Calculated properties

Task: estimate the r²SCAN result for a Zn atom (bonded to 4 O; 3.11 Å from the defect) at an O vacancy holding two H (charge +2; as one H on metal and a hydroxyl; the missing O was bonded to 2 In and 2 Zn; nearest metals Zn at 1.7 Å, Zn at 1.9 Å, In at 2.9 Å, In at 3.4 Å and Ga at 3.5 Å) in amorphous InGaZnO4 (cooled at 270 K/ps) (remark: such values missed their lab check; a learned potential made the glass; includes a lasting rearrangement of the glass).
Answer: C_Q (e²qQ/h) of ⁶⁷Zn 32.1 MHz and quadrupolar asymmetry 0.21